Calculated properties

r2SCAN+rVV10 run on short-circuited Mo(110)/Hf₀.₅Zr₀.₅O₂(001)/Mo(110) capacitor with a polar Pca2_1 film, 8 cation planes thick, ordered alloy, bcc Mo strained to fit the film, abrupt single-domain model, polarization counted from cubic fluorite, with 1/2 H added for each outermost cation at its top interface, polarized toward the top interface, at the interface that the polarization points toward (remark: not checked against measurements) finished: areal density of contacts from the film's Zr to the electrode's Mo = 13.9 per nm², shortest length of contacts from the film's Zr to the electrode's Mo = 2.84 Å, mean length of contacts from the film's Zr to the electrode's Mo = 3.23 Å, areal density of contacts from the film's Hf to the electrode's Mo = 13.9 per nm², shortest length of contacts from the film's Hf to the electrode's Mo = 2.86 Å, mean length of contacts from the film's Hf to the electrode's Mo = 3.29 Å